## SrGdCuTe2Se (Cmcm)
r2SCAN+rVV10 results
largest spin moment within a sphere: 6.99 μB
mean spin splitting in the top 1 eV of filled states: 0.011 eV
mean spin splitting in the bottom 1 eV of empty states: 0.004 eV
best other order less best altermagnet: 0.0 meV per magnetic atom

## Ag5Sc2F12 (C2/m, #12)
DFT (r2SCAN) results
largest spin moment within a sphere: 0.54 μB

## Sr5GaSi2 (I4/mcm, #140)
DFT (r2SCAN) results
largest spin moment within a sphere: 0.44 μB

## Sc6Mn2Sb (Immm, #71)
DFT (r2SCAN) results
largest spin moment within a sphere: 3.14 μB

## NaCeTeS (R3m, #160)
r2SCAN+rVV10 results
largest spin moment within a sphere: 1.01 μB

## LaY7Sc2 (Immm, #71)
DFT (r2SCAN) results
largest spin moment within a sphere: 0.36 μB

## Ba2N2Se (C2/c, #15)
r2SCAN+rVV10 results
largest spin moment within a sphere: 0.24 μB
best other order less best altermagnet: -56 meV per magnetic atom

## AgBiF5 (C2/c, #15)
DFT (r2SCAN) results
largest spin moment within a sphere: 0.49 μB
best other order less best altermagnet: -2.6 meV per magnetic atom